With DFT-r2SCAN, we obtain for a neutral vacant As site (site 2 of 2) in TaNb3As2P2 in C2 (32-atom supercell) a mean radial displacement of the defect's first coordination shell (positive outward) of 0.002 angstrom and a maximum atomic displacement in the host lattice of 0.050 angstrom.